Computed values

formula & symmetry & system & theory & calculated band gap [eV] & experiment \\
\hline
Ge1 Ni5 & Cmme, #67 & - & HSEsol & 0.00 & - \\
MgRuAs & P-62m & - & r2SCAN & 0.00 & - \\
Ir2 Mg1 Zn6 & R$\bar{3}$m, #166 & (11$\bar{2}$0) slab, 10.9 Å thick film & HSE06 & 0.00 & - \\
Ca1 Ir1 Ni1 P2 & I$\bar{4}$m2, #119 & - & TM & 0.00 & - \\
IrSi & P21/c & (100) surface, 16.8 Å film & HISS & 0.00 & - \\
Ir2 Y5 & C2/c, #15 & (0 0 1) slab, 7.1 Å thick film & r2SCAN & 0.00 & - \\
ordered Ga$_{0.75}$Al$_{0.25}$P$_{0.5}$Sb$_{0.5}$ & R3m, #160 & (11$\bar{2}$0) slab, 6.1 Å thick film & r2SCAN & 0.38 & - \\
Ag1 Ba2 Li1 P2 & P$\bar{6}$m2, #187 & - & HSE06 & 1.13 & - \\
Cr1 Ir1 & P4/mmm, #123 & (1 0 1) slab, 4.3 Å thick film & HSE06 & 0.00 & - \\
Sc2SbTe & P63/mmc & - & LDA & 0.00 & - \\
ordered Cs$_{0.5}$K$_{0.5}$NaSe & P2$_{1}$/m, #11 & - & B1WC & 2.90 & - \\
Ta1 Zn3 & P6$_{3}$/mmc, #194 & (0001) slab, 20.0 Å thick film & HSE06 & 0.00 & - \\
rutile TiO$_{2}$ & - & - & HSE06 & 3.38 & band gap = 3.02 eV (rutile, indirect) \\
Bi1 Ga1 Hf2 Pt2 & I$\bar{4}$2d, #122 & (1 1 0) slab, 6.7 Å thick film & r2SCAN & 0.00 & - \\
Ag2 Se1 Sr1 Te1 & P3m1, #156 & (11$\bar{2}$0) slab, 9.0 Å thick film & HSE06 & 1.80 & - \\
ordered In$_{0.5}$Al$_{0.5}$As$_{0.5}$Sb$_{0.5}$ & R3m, #160 & (11$\bar{2}$0) slab, 4.3 Å thick film & LDA & 1.55 & - \\
Ag1 La1 Se1 Te1 & R$\bar{3}$m, #166 & - & HSE06 & 2.21 & - \\
Si2CSn & Ama2 & - & sX-LDA & 0.00 & - \\
Be1 Te2 Zn1 & Pmc2$_{1}$, #26 & - & PBEsol & 1.58 & - \\
Al8 Si1 & I4/mmm, #139 & (1 0 1) slab, 7.2 Å thick film & HSE06 & 0.00 & - \\
Ga6 N5 P1 & R3, #146 & - & vdW-DF-cx & 1.15 & - \\
Ge4 Ir1 Pt1 & I4$_{1}$/amd, #141 & - & r2SCAN-L & 0.00 & - \\
Au1 Ba1 Ni1 P1 & P4/nmm, #129 & (1 0 1) slab, 3.7 Å thick film & r2SCAN & 0.28 & - \\
Co2 Fe3 Rh1 & P4/mmm, #123 & (1 1 0) slab, 6.0 Å thick film & HISS & 0.00 & - \\